gaseous RuOCl, name: chlorooxoruthenium
functional: binary-encounter-Bethe (BEB) theory on G0W0 levels//ωB97X-D3(BJ)
remark: not checked against measurements; a ground state's spin is unsure
Maxwell-averaged electron ionisation rate coefficient ⟨σv⟩ at Te = 2 eV: 2.9e-16 m³/s
Maxwell-averaged electron ionisation rate coefficient ⟨σv⟩ at Te = 3 eV: 2.4e-15 m³/s
Maxwell-averaged electron ionisation rate coefficient ⟨σv⟩ at Te = 5 eV: 1.5e-14 m³/s
Maxwell-averaged electron ionisation rate coefficient ⟨σv⟩ at Te = 10 eV: 7.6e-14 m³/s

pristine (0001) facet of β-phase Si3N4, Cl atom (bonded to Si, and to Si of the surface; Cl-Si 2.48 Å, Cl-surface Si 2.08 Å) of intact adsorbed Si2Cl6, coverage = 0.67/nm2
functional: HSE06 ΔSCF on r2SCAN+rVV10 geometries
remark: its lab check passed, but had no case like this; the surface is metastable, as it has a lower form; partly dissociated, with a bond stretched by over 18%; at best metastable, as a reacted form is lower
Cl 2p3/2 BE (vs. E_vac of the adsorbate-free surface, one-point calibration to experiment): 205.47 eV

neutral In–O bond hydrolysis in In(OH)2(H2O)–OIn(OH)2(H2O) (In2O3 cluster model) in water, +3 explicit H2O, pure H2O, hydrolysis
functional: r2SCAN-D4/SMD//B3LYP-D4
remark: this method missed its lab check; the change with temperature is unreliable; the metal has fewer neighbors than in many solids, so may react far more easily than its film; the metal may hold too few waters; ωB97M-V's barriers on metals are below measured ones; forms with a further bridge, which can be much lower, were left out
common logarithm of the transition-state theory (TST) rate per bond per second in pure water at 80 °C: 8.5
common logarithm of the transition-state theory (TST) rate per bond per second in pure water at 160 °C: 9.2

surface reaction Ni(tmeda)Cl2(a) + AlCl3(a) → Ni(tmeda)Cl(a) + AlCl4(a) on a slab of Al-terminated Ni2Al3(10-11), tmeda: tetramethylethylenediamine
functional: rev-vdW-DF2
remark: this method puts whole depositions too far uphill
reaction energy for separately adsorbed reactants and products: 0.16 eV

Hf_i in amorphous Ta50Si20N30, atom relaxed after insertion at the largest voids, unweighted mean over sites
functional: PBEsol on r2SCAN geometries
remark: not checked against measurements; a learned potential made the glass; an estimate, as the glass settled further at some sites
formation energy in the Hf-rich limit (bulk Hf reference): -0.45 eV

α-cristobalite SiO2(101) surface with a single-silanol density of 4.9 nm⁻², reaction O-V(NMe2)3* → O-VH(NMe2)2* + MeN=CH2 (β-hydride elimination; following O-H* + V(NMe2)4 → O-V(NMe2)3* + HNMe2; the grafted V is bonded to one O of the surface), 1.63 nm² supercell
functional: transition-state theory on HSE06-D3(BJ)//r2SCAN+rVV10
remark: not checked against measurements; the products lie above the transition state; the reference surface isn't in its lowest form
log10 of the rate constant in s⁻¹ from the start of the path at 100 °C: -17.9
log10 of the rate constant in s⁻¹ from the start of the path at 200 °C: -11.4
log10 of the rate constant in s⁻¹ from the start of the path at 300 °C: -7.2
log10 of the rate constant in s⁻¹ from the start of the path at 400 °C: -4.3

dititanium nitride (space group #136), Cr substituting for Ti
functional: PBEsol on r2SCAN geometries
remark: not checked against measurements
solution energy of Cr relative to bulk Cr and bulk Ti: 1.54 eV

GaAs (001) (clean, c(4x4) beta reconstruction), reaction Bi(CH3)3(g) → Bi(CH3)2* + CH3* (dissociative adsorption) at the two atoms of one dimer (bare As and bare As), central member of a block of dimers, supercell area 1.28 nm²
functional: transition-state theory on rev-vdW-DF2//r2SCAN+rVV10
remark: r2SCAN+rVV10 missed its lab check on barriers
decadic logarithm of the rate per available site in 1/s, from the gas phase over the barrier, at 1 Torr and 400 °C: -9.1
decadic logarithm of the rate per available site in 1/s, from the gas phase over the barrier, at 1 Torr and 550 °C: -7.0
decadic logarithm of the rate per available site in 1/s, from the gas phase over the barrier, at 1 Torr and 700 °C: -5.5
common logarithm of the rate constant in s⁻¹ for the adsorbed reactant to cross the barrier at 400 °C: -0.1
common logarithm of the rate constant in s⁻¹ for the adsorbed reactant to cross the barrier at 550 °C: 2.3
common logarithm of the rate constant in s⁻¹ for the adsorbed reactant to cross the barrier at 700 °C: 4.0

ordered Hf0.5Zr0.5O2 (space group #7), Fe substituting for Hf, overall spin moment 4 μB when the defect charge is +2, 5 μB when it is +1, metastable arrangement when it is +2
functional: HSE06 + one-dimensional multiphonon theory
remark: the same atoms are lower as another defect; may be a broken-symmetry spin state; the spin is unsure; the host also self-traps holes; such values missed their lab check badly, and real capture can be far faster
hole capture cross section by direct multiphonon emission at 300 K for the defect in charge state +1: 1.2e-17 cm²
hole capture cross section by direct multiphonon emission at 150 K for the defect in charge state +1: 6.3e-19 cm²
hole capture cross section by direct multiphonon emission at 450 K for the defect in charge state +1: 4.8e-17 cm²
direct multiphonon rate coefficient for hole capture at T = 300 K into the defect with initial charge q = +1: 8.7e-11 cm³/s
Ea of the hole-capture cross-section σp(T) around 300 K (initial charge state q = +1): 0.10 eV

amorphous-phase LaAlO3, reaction La-O + H2 → La-H + H-O of one molecule with one La-O bond, one scissile bond of 2.79 Å picked for a low-energy TS, attacked La centre bearing 6 O, departing O bearing 4 La at 87°, 127° and 130° to the scissile bond
functional: rev-vdW-DF2 on r2SCAN+rVV10 geometries
remark: barely checked against measurements; a learned potential made the glass; probably about 0.2 eV too low, to judge by coupled cluster on molecules; the search is unsure in glasses with a metal; the attacked bond doesn't fully break
TS energy (relative to the isolated molecule and bare glass): 0.36 eV
E_act with respect to the molecule's most favorable state next to the bond: 0.33 eV

Ge(100)-(2×1), with one H on each dimer atom, etch step (*Ge)2(*GeH)GeH + HF(g) + H2O(g) → (*Ge)2GeHF + *GeH2 + H2O(g) (HF breaking the Ge-Ge dimer bond, with H2O as the proton's relay), 1.28 nm² cell
functional: RPBE//r2SCAN+rVV10
remark: r2SCAN+rVV10 missed its lab check on barriers
activation energy from the adsorbed state: 1.35 eV

baddeleyite (zirconium oxide), Os substituting for Zr, q = -2
functional: r2SCAN meta-GGA
remark: such values missed their lab check
initial-state O 1s BE shift vs. pristine bulk (one atom, 2.9 Å from defect center): -0.90 eV
initial-state O 1s BE shift vs. pristine bulk (one atom, 3.4 Å from defect center): -0.29 eV
initial-state O 1s BE shift vs. pristine bulk (one atom, 3.7 Å from defect center): -0.30 eV
initial-state O 1s BE shift vs. pristine bulk (one atom, 4.3 Å from defect center): -0.48 eV
initial-state O 1s BE shift vs. pristine bulk (one atom, 4.6 Å from defect center): -0.46 eV

4H-carborundum, pair made of vanadium substituting for Si and Mg substituting for Si, 4H polytype, charge +1, spin 1, on the hexagonal site of Si and the quasi-cubic site of Si, about Cs symmetry, nucleus: V with 4 C at 1.82 to 1.97 Å, part of the defect, 3.82 Å from the atom with the most spin
functional: PBEsol on HSE06 geometries
remark: transition-metal guests' couplings missed their lab check
isotropic hyperfine constant a_iso of vanadium-51: 1.74 MHz
A_dip(⁵¹V) (A∥ = A_iso + 2A_dip): 0.23 MHz

bare Ir(111), band of the bend of IrH bonded to 9 Ir (mixed with the skeletal bend at CH bonded to two C and Ir; the lower in wavenumber of 2 such; one mode per cell) at the reacting site before the step C5H5* + H* → CpH (earlier: CpH dissociates at a bond to H), 1.0 nm² cell
functional: DFT (PBEsol)
remark: not checked against measurements
out-of-plane IR intensity per cell: 0.0 km/mol

diamond cubic Si (space group Fd-3m), Pt on Si's site next to Se on Si's site, charge +1, spin 1/2, about C1 symmetry, nucleus: Si with 3 Si at 2.33 to 2.37 Å and 1 Pt at 2.34 Å, 2.34 Å from the atom with the most spin
functional: DD-PBE0 on HSE06 geometries
remark: sensitive to the k-mesh; rough, as it's sensitive to the k-mesh; the isotropic part lacks core polarization
Si-29 contact hyperfine constant: -82.7 MHz
²⁹Si dipolar hyperfine coupling T (A∥ = a_iso + 2T): -20.1 MHz

reaction Mo(PhMe)2(g) + 6 H2(g) → Mo(s) + 7 C2H4(g)
functional: optB88-vdW//rev-vdW-DF2
remark: this method missed its lab check, putting depositions too far uphill
electronic reaction energy ΔEr: 1.16 eV
Gibbs reaction energy at 200 °C, all gases at 1 bar each: 0.63 eV
Gibbs reaction energy at 300 °C, all gases at 1 bar each: 0.37 eV
Gibbs reaction energy at 400 °C, all gases at 1 bar each: 0.14 eV

cubic diamond (carbon), pair made of a Mg substitutional and an As substitutional, charge -1, atom: C with 3 C at 1.47 to 1.52 Å and 1 Mg at 1.82 Å, 1.8 Å from the defect
functional: HSE06 ΔSCF on r2SCAN geometries
remark: such values missed their lab check; one k-point can split like atoms by about 0.3 eV
change in carbon 1s binding energy from its perfect-crystal value: -3.87 eV

NbCl5 adsorbed on Si-terminated NbSi2(10-12) precovered with 3.3 N(CH3)2 per nm², 1.53 nm² cell
functional: rev-vdW-DF2
remark: the layer rearranges into a higher form than its reference, and a lower one may exist; the search may have missed a lower arrangement of the layer
shortest adsorbate-to-substrate Nb–Si bond distance: 2.52 Å
shortest adsorbate-surface Nb-Nb bond length: 3.37 Å
shortest adsorbate-to-substrate Cl–Nb bond distance: 2.52 Å
shortest adsorbate-to-substrate Cl–Si bond distance: 2.29 Å
d_max(Nb-Cl) within the adsorbate: 2.67 Å

short-circuited Rh(111)/Hf0.5Zr0.5O2(111)/Rh(111) capacitor with the film in the ferroelectric Pca2_1 phase, 6 cation planes thick, ordered alloy, fcc Rh strained to fit the film, abrupt single-domain model, polarization counted from cubic fluorite, with 1 O removed for each outermost cation at its top interface, polarized away from the top interface
functional: RPBE on r2SCAN+rVV10 geometries
remark: not checked against measurements
through-thickness electric field in the film (positive along P, negative against it): 2.7 MV/cm

gas-phase conversion of SiCl3I to SiCl2I2 via protonolysis by HI with release of HCl
functional: CCSD(T)//ωB97X-D3(BJ)
enthalpy of reaction at 298 K: 15.4 kJ mol⁻¹

indium gallium zinc oxide (space group #10), pair made of a vacancy on the Zn sublattice and a Ga antisite on the Zn site, ordered cation arrangement, net magnetization 1 μB (q = +2), 0 μB (q = +1)
functional: HISS
remark: one charge is never the lowest (negative U); such barriers missed their lab check, and real ones can be far lower
classical thermal barrier for electron capture from the 1D configuration-coordinate model, starting charge state +2: 0.09 eV
Marcus-theory energy barrier to electron capture, initial charge +2: 0.10 eV
ΔEb for hole capture, q = +1 (classical, from potential energy curves along the configuration coordinate): 0.00 eV
Marcus hole-capture barrier, q = +1: 0.00 eV

gaseous Cu(OAc), name: (acetato)copper
functional: G0W0@ωB97X-D3(BJ)//ωB97X-D3(BJ)
remark: not checked against measurements
electron binding energy of occupied level 13, numbered downward from the highest with degenerate levels taken together: 23.6 eV
electron binding energy of occupied level 14, numbered downward from the highest with degenerate levels taken together: 29.4 eV
electron binding energy of occupied level 15, numbered downward from the highest with degenerate levels taken together: 32.4 eV

amorphous In-Ga-O with In:Ga = 3:1, O atom (bonded to 2 In and 2 Ga; 3.92 Å from the defect) at an O vacancy holding two H (charge +2; as one H on metal and a hydroxyl; the missing O was bonded to 3 In and 1 Ga; nearest metals Ga at 2.0 Å, In at 2.1 Å, In at 2.2 Å, In at 2.4 Å and In at 3.6 Å)
functional: r2SCAN meta-GGA
remark: such values missed their lab check; a learned potential made the glass
¹⁷O quadrupolar coupling constant C_Q: 1.03 MHz
quadrupolar asymmetry: 0.03

the gas-phase ligand exchange RuOF4 + AlH(CH3)2 → RuH(O)F3 + Al(CH3)2F
functional: transition-state theory with Eckart tunneling on ωB97M-V//ωB97X-D3(BJ)
remark: not checked against measurements; a far lower saddle may exist; overstated, as the saddle lies below the reactants
log10 rate constant (cm3 molecule-1 s-1, 100 °C, high-P limit): -10.4
log10 rate constant (cm3 molecule-1 s-1, 200 °C, high-P limit): -11.3
log10 rate constant (cm3 molecule-1 s-1, 300 °C, high-P limit): -11.8
log10 rate constant (cm3 molecule-1 s-1, 400 °C, high-P limit): -12.1